First-principles data

At the PET-OMat-S (machine-learned potential) level, the (0 1 0) surface of AlNi2Pt3 in Cmmm, #65 (slab thickness = 17.4 Å) shows a surface energy of 1.88 J/m^2.
At the PBEsol level, the (10-10) surface of SnNi2Zr in P63/mmc, #194 (slab thickness = 3.7 Å) shows a surface energy of 2.34 J/m^2.